| Crystal | Space group | System | Functional | Remark | ω_max(Γ) [1/cm] |
|---|---|---|---|---|---|
| Cr-Cu compound CrCu5 | #65 | - | GGA-PBEsol | not the ground state; without LO-TO splitting | 269 |
| Sc-Ag-Zn-Al compound ScAgZnAl | #216 | using the ScCuZnAl cell parameters | PET-OMAD-S (machine-learned potential) | without LO-TO splitting | 292 |
| Sr-Ag-Ga compound SrAg2Ga | #166 | under uniaxial strain of +1.6% in the [1-100] direction | r²SCAN | without LO-TO splitting | 168 |
| NiRhAl2 | I-4m2 | - | HSE | without LO-TO splitting | 359 |
| B2 CoZr | - | - | HSEsol | not the ground state; without LO-TO splitting | 200 |
| Ti-Zn compound TiZn5 | #65 | using the HfZn5 cell parameters | GGA-PBEsol | without LO-TO splitting | 242 |
| Zn2ScAl3O8 (zinc scandium aluminum oxide) | #166 | - | r²SCAN | without LO-TO splitting | 732 |
| Ta2Sn | P63/mmc | on the lattice of Ta2Al | HSEsol+SOC | without LO-TO splitting | 261 |
| pyrochlore Lu2V2O7 | Fd-3m | at 9 GPa | r²SCAN | without LO-TO splitting | 766 |
| CdHg6Te7 (cadmium mercury telluride) | #160 | - | r²SCAN | without LO-TO splitting | 147 |
| KTe | P63/mmc | - | LDA | without LO-TO splitting | 172 |
| VTiSiC3 | #156 | - | GGA-PBEsol | without LO-TO splitting | 781 |